InGaZnO4 (amorphous, low density, 4.75 g/cm³), O atom (neighbours Ga at 1.82 Å (which has 3 O), Zn at 1.95 Å (4 O), In at 2.07 Å (4 O); 2.79 Å from the defect) at an O vacancy (charge +1; the missing O was bonded to 2 In and 1 Ga; nearest metals Ga at 1.7 Å, In at 2.3 Å, In at 2.3 Å, Ga at 3.3 Å and Zn at 3.3 Å) / DFT (r2SCAN) (remark: a learned potential made the glass; this form is never the stable one in HSE06) / net s spin on the atom (in its PAW sphere) 0.008 electrons / net p spin on the atom (in its PAW sphere) 0.039 electrons